Computed values

| Formula | Space group | System | Theory | (0/1+) defect level above the top of the valence band [eV] | (0/1+) defect level below the bottom of the conduction band [eV] | (1−/0) defect level above the top of the valence band [eV] | (1−/0) defect level below the bottom of the conduction band [eV] |
|---|---|---|---|---|---|---|---|
| SrMgGe | #62 | vanadium-for-magnesium substitution | r2SCAN with HSE06 band edges | 0.00 | 0.39 | 0.38 | 0.01 |